First-principles data

We ran HSE06+D3(BJ) on W4Te7S in Pm (+1.5% biaxial strain in the (001) plane) and found that its density of states within about 0.4 eV of the Fermi level is 0.160 states/eV per atom.
We ran DFT (PBEsol) on La2IrO5 in I4/m (biaxial ε∥ = -1.6%, (100) plane) and found that its density of states within about 0.4 eV of the Fermi level is 0.550 states/eV per atom, its energy relative to the unstrained cell is 5.925 meV/atom and its mean in-plane stress, positive in tension is -4.117 GPa.
We ran HSE06+D3(BJ) on TaNbSe in Imma and found that its density of states within about 0.4 eV of the Fermi level is 0.476 states/eV per atom.
We ran DFT (PBEsol) on MnRu8Pt2Pd in Amm2 (remark: not the ground state) and found that its density of states within about 0.4 eV of the Fermi level is 1.087 states/eV per atom, its spin polarisation near the Fermi level is 2.87 % and its largest spin moment on one atom is 2.656 μB.
When TiNbAlC in P-3m1 (P-3m1 atomic arrangement with 0% mixed pairs) is calculated with r2SCAN meta-GGA, the density of states within about 0.4 eV of the Fermi level is 0.327 states/eV per atom.
We ran r2SCAN+rVV10 on Cr4AgZnTe8 in F-43m and found that its density of states within about 0.4 eV of the Fermi level is 0.253 states/eV per atom, its spin polarisation near the Fermi level is 28.37 % and its largest spin moment on one atom is 3.233 μB.
When Ti3Ni4Ge4 in Immm (external pressure of 6 GPa) is calculated with r2SCAN meta-GGA (remark: doubtful: the average over energy may be far from the value at the Fermi level itself, and can even change the other way), the density of states within about 0.4 eV of the Fermi level is 0.524 states/eV per atom.
When indium antimonide in Cmcm (biaxial ε∥ = -1%, (100) plane) is calculated with DFT (PBEsol), the density of states within about 0.4 eV of the Fermi level is 0.374 states/eV per atom, the energy relative to the unstrained cell is 2.139 meV/atom and the mean in-plane stress, positive in tension is -1.397 GPa.